First-principles data

* Y3InTe2 in Immm: r2SCAN+rVV10 energy of formation -1.27 eV per atom
* Y4Pd12P in Im-3m: DFT-r2SCAN volume 17.2 Å³ per atom
* GaAsSe in Pnma, start: r²SCAN: GW (G0W0@r2SCAN) theoretical band gap 1.93 eV
* Y2SbS in Pnma: DFT-PBEsol net moment 0.00 μB per atom
* NaCu3Te2 in R-3m: r2SCAN+rVV10 net moment 0.00 μB per atom
* Gd2CoSn6 in Cmmm: DFT-r2SCAN largest atomic moment 7.16 μB, magnetisation 0.00 T, size of the spin polarisation at Fermi level 0.00 %, lead of parallel spins over the best other order -9 meV per magnetic atom
* SrBi6V4O20 in P-1, element: O, u: V 3: r2SCAN+U with 3 eV on V energy of a vacancy of O in a face 2.98 eV
* gamma-magnesium orthogermanate: G0W0 with spin-orbit coupling theoretical band gap 6.62 eV [observed: Mg2GeO4 (spinel, Fd-3m): optical gap 5.1 eV (film, spectroscopic ellipsometry)]
* Fe5O7 in Cm: r2SCAN+U volume 9.8 Å³ per atom
* Ca3Ru2O7 in Cmc21, neutral O vacancy: DFT-r2SCAN change of the net moment by a vacancy 0.00 μB
* RbCd4As3 in R-3m, (10-17) slab: DFT-r2SCAN surface energy 0.41 J/m²
* SbAsS3 in Pnma: r2SCAN+D4 net moment 0.00 μB per atom